DFT results

Y2CuZn in P4/mmm, tetragonal by r2SCAN → average volume per atom 22 Å³/atom
Pd6Ag5Sb in Immm, orthorhombic by r2SCAN → average volume per atom 16 Å³/atom
PbPmInBr6 in P-31c by r²SCAN+rVV10 → average volume per atom 37 Å³/atom
Pt2InBi in P-6m2 by r2SCAN → average volume per atom 22 Å³/atom
TlPdInF6 in C2, monoclinic by r2SCAN → average volume per atom 19 Å³/atom
Cs6YTe4 in P63mc, hexagonal by r²SCAN+rVV10 → average volume per atom 52 Å³/atom
Sr2NiSi3 in Fmmm, orthorhombic by r2SCAN → average volume per atom 22 Å³/atom
ordered Hf0.5Zr0.5AsSe in Imm2, orthorhombic by r2SCAN → average volume per atom 20 Å³/atom